| Crystal | Space group | System | Method | Remark | Surface energy [J/m²] |
|---|---|---|---|---|---|
| CdIn2SnO6 | R3 | (0001) surface | r2SCAN | may be polar | 1.28 |
| YSb3S6 | P21/m | (10-2) facet | r2SCAN+rVV10 | - | 0.30 |